Calculated properties

compound  space group  case  theory  remark  surface formation energy [J/m2]
tetragonal FrLiPo(100) slab  P4/nmm  12.9-Å-thick slab  r2SCAN  -  0.24
tetragonal YCoRuGe2(100) slab  I-4m2  10.1-Å-thick slab  rev-vdW-DF2  doubtful: it includes the strain energy of another functional's geometry  2.05
tetragonal VRu3Ge2(101) slab  P4/mmm  5.7-Å-thick slab  r2SCAN  -  2.15
tetragonal Hf3Ru2Pd(101) slab  P4/mmm  12.1-Å-thick slab  r2SCAN  -  2.39
monoclinic AgInSeTe(010) slab  Cc  8.8-Å-thick slab  HSE06  -  0.27
LaCoGe2  Cmcm  (001) surface, 10.5 Å film  PBEsol  -  1.32
tetragonal BaMnFeAs2(100) slab  I-4m2  3.9-Å-thick slab  PET-OMat-S (machine-learned potential)  -  0.84
cubic CaLaCuGa(110) slab  F-43m  7.7-Å-thick slab  r2SCAN+SOC  -  0.85
rhombohedral AlNbC2(10-10) slab  R-3m  9.0-Å-thick slab  mBEEF  doubtful: it includes the strain energy of another functional's geometry  2.90
monoclinic Ag4Al7(100) slab  C2/m  9.1-Å-thick slab  LDA  doubtful: it includes the strain energy of another functional's geometry  1.08
Sc2AgGa  P4/mmm  (110) surface, 11.7 Å film  PET-OMAD-S (machine-learned potential)  -  1.20
cubic TiTaNbIr(110) slab  F-43m  6.7-Å-thick slab  BLYP  doubtful: it includes the strain energy of another functional's geometry  1.77